DFT results

Task: estimate the r2SCAN meta-GGA result for a Ga atom (bonded to 4 O at 1.82 to 1.88 Å) (the lower in coupling of 2 such) in Ga-Zn-O in the amorphous phase (Ga:Zn at. ratio 5:1) (quenched, defect-free, sample ID 5) (remark: such values missed their lab check; a learned potential made the glass).
Answer: gallium-71 quadrupolar coupling C_Q -8.9 MHz and electric field gradient asymmetry parameter 0.62

Task: estimate the HISS result for Cl on O's site in amorphous In-Ga-Zn oxide (In:Ga:Zn = 3:2:1) (at an O site originally bonded to Ga at 1.86 Å, Ga at 1.95 Å, In at 2.15 Å, Fermi level at the conduction band minimum, against ½Cl2 and ½O2) (remark: a learned potential made the glass; not checked against measurements; one site in one model; includes a lasting rearrangement of the glass).
Answer: formation energy in charge state +1 1.11 eV

Q: What does transition-state theory with Eckart tunneling on ωB97M-V//ωB97X-D3(BJ) give for the gas-phase reaction of RhH(CO)3 with PH3 giving the oxidative-addition product RhH2(PH2)(CO)3 (remark: this method missed its lab check on rates; may be far slower at low pressure)?
A: The log10 of the reaction efficiency k/k_coll at 100 °C in the high-pressure limit is -5.5, the log10 of the reaction efficiency k/k_coll at 200 °C in the high-pressure limit is -5.3, the log10 of the reaction efficiency k/k_coll at 300 °C in the high-pressure limit is -5.1 and the log10 of the reaction efficiency k/k_coll at 400 °C in the high-pressure limit is -5.0.

Q: What does PBEsol ΔSCF on r2SCAN+rVV10 geometries give for an O atom (in C5H12AlO; bonded to C and Al, and to 2 Ta of the surface) of reacted AlMe2(OiPr) (split into C5H12AlO (on Ta) and H (on Ta)) on uncovered (110) face of tantalum (surface coverage 0.81 nm⁻²) (remark: its lab check passed, but had no case like this; other products may be lower)?
A: The binding energy of the O 1s photoemission line (zero at the Fermi level, calibrated using one measured line) is 532.34 eV.

Task: estimate the r2SCAN molecular dynamics result for the recoil ejection of HfCl from the surface of m-HfO2(-111) surface, modified from bare by replacing O with 2 Cl (1.5 nm⁻²) (HfCl with its bridging ligands kicked collectively along the outward normal, 6 Hf–O + 1 Hf–Cl + 1 Cl–Hf bonds to the surface, Hf depth 2.49 Å below the top atom, cell area 1.31 nm², 0 K) (remark: not checked against measurements; the fragment may still share charge with the slab where its flight was stopped; it passes close to another atom; the threshold for a recoil of one of its atoms alone could be quite different).
Answer: recoil energy threshold for removal of Hf as HfCl2O2 23.4 eV

Task: estimate the HSE06//r2SCAN+rVV10 result for the reaction 1/2 Br2(g) → Br(surface) on (11-20) face of 4H-SiC, initially bare, after uptake of 1.9 Br per square nanometre (periodic surface cell, 1.07 nm² in area) (remark: r2SCAN+rVV10 missed its lab check on metals).
Answer: average reaction energy from zero to this coverage -1.69 eV

Task: estimate the optB88-vdW//rev-vdW-DF2 result for the reaction Rh(hfac)(CO)2* → Rh(hfac)(CO)* + CO* on Rh(111) precovered with 5.7 NH per nm² (1.57 nm² cell, hfac: hexafluoroacetylacetonate) (remark: the same calculation in rev-vdW-DF2 missed its lab check on clean surfaces' barriers).
Answer: barrier height from the adsorbed reactant to the transition state 0.36 eV, ETS − E(gas-phase reactant) -2.58 eV and ETS(covered) − ETS(clean), both relative to the gas phase 0.46 eV

Task: estimate the r2SCAN on HSE06 geometries result for a Mn substitutional on Ti (MnTi) in rutile TiO2 (charge -2, spin 5/2, about D2h symmetry, nucleus: O with 2 Ti at 1.85 to 1.88 Å and 1 Mn at 2.11 Å, 2.11 Å from the atom with the most spin, mean of 4 alike).
Answer: e²qQ/h for ¹⁷O 1.20 MHz and integrated spin magnetization in the atom's Voronoi volume 0.037 electrons

Task: estimate the HISS result for interstitial Si near the interface of SiO2 on Si(001) (model 3) (5.4 Å into the Si from interface 1, bonded to 4 Si at charge +2, bonded to 4 Si at charge -1, Fermi level at the VBM of Si, against Si) (remark: one site in one model; the defect moves or rebonds away from this site; not checked against measurements).
Answer: defect formation energy in charge state 0 4.48 eV and defect formation energy in charge state -1 5.97 eV

Task: estimate the harmonic transition-state theory on optB88-vdW//rev-vdW-DF2 result for the reaction Pt(CH3)(Cp)* → Pt(Cp)* + CH3* on Pt(111) (remark: the same calculation in rev-vdW-DF2 missed its lab check on barriers; an adsorbate's ring lies on the surface, and has nearly left its metal).
Answer: log10 of the rate constant of the forward reaction in s⁻¹ at 200 °C 6.4, log10 of the rate constant of the forward reaction in s⁻¹ at 300 °C 7.5 and log10 of the rate constant of the forward reaction in s⁻¹ at 400 °C 8.3

Q: What does r2SCAN+rVV10 give for the clean Ru(10-10) surface after uptake of 1.1 H atoms/nm² (periodic surface cell, 0.92 nm² in area) (remark: r2SCAN+rVV10's magnetism here may be an artefact)?
A: The mean net atomic charge (Bader) before modification, surface Ru that gains 1 added H neighbours is -0.04 e, the average Bader charge on surface Ru atoms with 1 added H, after surface modification is 0.06 e, the mean d(Ru–Ru) of intact back bonds, pre-modification, surface Ru receiving 1 added H is 2.627 Å and the mean bond distance from surface Ru carrying 1 added H to its back-bonded Ru neighbors, intact bonds, after modification is 2.638 Å.

Q: What does HSE06 on r2SCAN geometries give for a Ga atom (bonded to 5 O; 3.62 Å from the defect) at an O vacancy holding two H (charge 0; as two H on metals; the missing O was bonded to 3 Ga; nearest metals Ga at 1.7 Å, Ga at 2.1 Å, Ga at 2.9 Å, Ga at 3.2 Å and Ga at 3.5 Å) in Ga2O3 with an amorphous structure (remark: such values missed their lab check; a learned potential made the glass)?
A: The gallium-71 quadrupolar coupling C_Q is -9.3 MHz.